First-principles data

According to WC, Sc₄AsTeSe₃ (space group Cm, #8) (remark: doubtful: it includes the strain energy of another functional's geometry) has an energy of mixing from Sc4AsSe4 and Sc4AsTe4 in the I4/m structure of 20.95 meV/atom.